Simulation summary

EAM (force field) gives 2H-silver a lowest optical phonon at the zone centre (negative if imaginary) of 73.78 cm⁻¹. PW91 gives ZrSi₂O₆ (C222, no. 21) (remark: doubtful: it includes the strain energy of another functional's geometry) a formation energy of -2.9 eV per atom.